Computed values

## Li₂Sc₃P₃S (0001) surface in P3m1
r2SCAN results
surface energy: 0.45 J/m2

## AuCr₂SbO₄ in P3
r²SCAN+U+rVV10 results
volume: 13.9 Å3/atom

## Zn₅MnO₅(OH)₆F in P3m1
r2SCAN results
heat of formation: -1.33 eV/atom

## ZnTa₂O₅ in I4₁/amd
r2SCAN results
density: 8.39 g/cm^3
ΔE vs. competing phases: 333 meV atom⁻¹
energy of cohesion: 6.32 eV/atom
DOS at the Fermi level: 0.31 per eV per atom

## Rb₅ZnGeBr₃ in P-62m
r2SCAN results
volume: 48.9 Å3/atom

## Cs2HgS2 in I4/mmm
r²SCAN+rVV10 results
volume: 41.8 Å3/atom

## W3SiN5 in P-31m
r2SCAN results
heat of formation: -0.73 eV/atom

## CoNi₂B₃ in Cmcm
r2SCAN results
volume: 7.8 Å3/atom

## CoB₄O₆F₂ in P-3
r²SCAN+U+rVV10 results
heat of formation: -2.55 eV/atom

## Ra2HfO4 in P21/c
HSE06 results
modulus of elasticity (HSE06): 59 GPa
modulus of elasticity in shear: 22 GPa
B0: 53 GPa
G_min: 10.8 GPa
theoretical lower limit of the thermal conductivity: 0.49 W/m-K

## monoclinic arsenic(III) selenide in P2₁/c
HSE06 results
calculated smallest valence-to-conduction band separation at the same k-point: 2.32 eV
experimental value: As2Se3 (phase not stated): smallest direct gap = 2.2 eV (single crystal, optical absorption and photoconduction)

## ZrTi₃Mn₄Fe₄ in R3m
r2SCAN results
density: 6.66 g/cm^3
energy of cohesion: 4.42 eV/atom
DOS at the Fermi level: 0.585 per eV per atom

## FeInMoO₆ in P2₁
r²SCAN+U results
stabilisation energy of spiral magnetic order with respect to the lowest-energy collinear order: 2.4 meV per magnetic atom
spin-spiral rotation angle per unit length: 211 ° per nm
pitch length of the magnetic spiral: 17 Å
departure from collinearity between the closest mutually rotated neighbouring moments in the spiral: 82 degrees

## Sr₂FeCrO₅ in P-6m2
r²SCAN+U results
max. atomic moment: 3.59 μ_B
volume magnetization μ0M: 0.00 T
magnetic energy difference ΔE = E_other − EFM (lowest-energy other order): -170.3 meV per magnetic atom

## Ho2Mn2Fe2Si2CN in C2/m
r2SCAN results
remark: 4f moments left out
max. atomic moment: 2.65 μ_B
volume magnetization μ0M: 0.00 T
abs((N_↑ − N_↓)/(N_↑ + N_↓)) at EF: 0.00 %
magnetic energy difference ΔE = E_other − EFM (lowest-energy other order): -99 meV per magnetic atom

## chalcopyrite zinc silicon nitride
r2SCAN results
volume: 10.2 Å3/atom

## MoCrAl₂Ge₂ in P3₁12
r2SCAN results
magnetization M: 0.33 μB per atom

## Fe₉(OH)₂₇·5H₂O in P1
r²SCAN+U results
volume: 8.1 Å3/atom

## Nb₄MnFeGe in P2/m
r2SCAN results
max. atomic moment: 2.83 μ_B
volume magnetization μ0M: 0.00 T
abs((N_↑ − N_↓)/(N_↑ + N_↓)) at EF: 0.00 %
magnetic energy difference ΔE = E_other − EFM (lowest-energy other order): -13 meV per magnetic atom

## Li2NiPt6Ga3 in I4/mmm
PBEsol results
magnetization M: 0.00 μB per atom

## MgSc₃GeN₅ in Cmc2₁
r2SCAN results
calculated band gap Eg: 0.40 eV

## LiClO4 in Pnma, (011) surface
r2SCAN results
surface energy: 0.18 J/m2

## CoRuO₃ in R3c
r²SCAN+U results
density: 6.68 g/cm^3
ΔE vs. competing phases: 63 meV atom⁻¹
DOS at the Fermi level: 0.31 per eV per atom

## FeV(BO₃)₂ in P2₁/c
r²SCAN+U results
max. atomic moment: 4.05 μ_B
volume magnetization μ0M: 0.00 T
magnetic energy difference ΔE = E_other − EFM (lowest-energy other order): -51 meV per magnetic atom

## Nb₃Pd (211) surface in Pm-3n
r2SCAN results
workfunction: 3.95 eV

## BaTiO in P-1
r2SCAN results
volume: 26.3 Å3/atom

## CuPdO2 in I4122
r²SCAN+U results
density: 7.22 g/cm^3

## Co₂Pd₁₄S₇ (100) surface in P-43m
r2SCAN results
surface energy: 1.18 J/m2

## BaMg₂Sb₂ in P-3m1
the RPA on formation and cohesion (on r²SCAN's orbitals) results
random-phase-approximation (RPA) formation energy: -0.97 eV/atom
RPA cohesive energy: 2.97 eV/atom

## MnCrRuO6 in P42nm
r²SCAN+U results
heat of formation: -1.75 eV/atom

## ZrNb₃Mn₄Sb₄ (110) surface in P-43m
PBEsol results
surface energy: 1.70 J/m2

## Ca3Hf2Ge in P21/m
r2SCAN results
heat of formation: -0.29 eV/atom